When a neutral P vacancy in Ga5NP2As2 (Imm2) (30-atom cell) is calculated with DFT (PBEsol), the density of states N(E) averaged over approximately E_F ± 0.4 eV is 0.114 states/eV per atom. When PtNi5GeSi5 (Pm) is calculated with r2SCAN meta-GGA, the density of states N(E) averaged over approximately E_F ± 0.4 eV is 0.265 states/eV per atom. We ran DFT (PBEsol) on neutral Vac_Nb (next to 1 Al and 13 Nb) in Nb8Al (Fmmm, No. 69) (periodic cell with 36 atoms) and found that its density of states N(E) averaged over approximately E_F ± 0.4 eV is 1.070 states/eV per atom. We ran MS-PBEl on W4CoCuAl10 (P4/mmm, No. 123) and found that its density of states N(E) averaged over approximately E_F ± 0.4 eV is 0.264 states/eV per atom, its near-E_F spin polarization is -33.12 % and its largest local spin magnetic moment μ_spin is 1.597 μ_B.